crystal & space group & theory & result \\
\hline
AgCa$_{5}$Cl$_{12}$ & C2/m & HSE06 & calculated band gap 1.57 eV \\
FeMn$_{2}$B$_{2}$ & Cmmm & r2SCAN & avg. Bader vol. (Mn) 9.4 Å3; avg. Bader vol. (Fe) 11.4 Å3; avg. Bader vol. (B) 7.6 Å3 \\